Simulation summary

amorphous SiO2 with 4.1 OH per nm², band of the antisymmetric Si-O stretch of O bonded to two Si (one mode per cell) at the reacting site after the step O-SiHCl2* + H2O → O-SiHCl(OH)* + HCl (earlier: SiHCl3 binds at O-H and loses Cl as HCl), 1.5 nm² cell by rev-vdW-DF2 (remark: one small patch, and a learned potential made the glass; the product may have lower forms) => average length of the bonds undergoing the stretching vibration 1.632 angstrom
Si(001)-2×1 with all other surface sites capped by H, band of the Ge-H stretch of GeH bonded to Ge and two Si (one mode per cell) at the reacting site after the step AsH3(g) → AsH2* + H* (at the two atoms of one dimer (bare Ge and bare Ge)), simulation cell of 2.4 nm² by DFT-PBEsol (remark: the product may have lower forms) => average length of the bonds undergoing the stretching vibration 1.547 angstrom